First-principles data

## PaLaO4 in I41/amd, no. 141
r²SCAN results
remark: without LO-TO splitting
highest zone-center phonon frequency: 624 cm-1

## CaPO3 in C2/m, no. 12
r²SCAN results
remark: without LO-TO splitting
highest zone-center phonon frequency: 1052 cm-1

## Al3Li4Si3O12Br in P-43n, no. 218
r2SCAN+rVV10 results
remark: without LO-TO splitting
highest zone-center phonon frequency: 1044 cm-1

## Ca8Si19O40F12 in P1
r²SCAN results
remark: without LO-TO splitting
highest zone-center phonon frequency: 1233 cm-1